DFT results

Crystal & Theory & Remark & E$_{th}$ (thermochemical, 0 K) [eV] \\
\hline
gas-phase dissociative electron attachment e⁻ + SiF(OEt) → Si(OEt)⁻ + F & ωB97M-V//ωB97X-D3(BJ) & not checked against measurements & 6.23 \\